Simulation summary

Formula, Space group, Theory, Calculated band gap [eV]
rhombohedral ZrMg2Br6, R3m, r2SCAN+rVV10, 1.27